{"compound": "PbSn4Se5(100) slab", "space_group": "C2/m, #12", "system": "12.2 Å thick film", "method": "MACE-MPA-0 (machine-learned potential)", "remark": "doubtful: the cells may differ in a second way, such as a distortion that only some of them made, so their differences needn't come from the stated change", "surface energy γ [J/m2]": 0.22}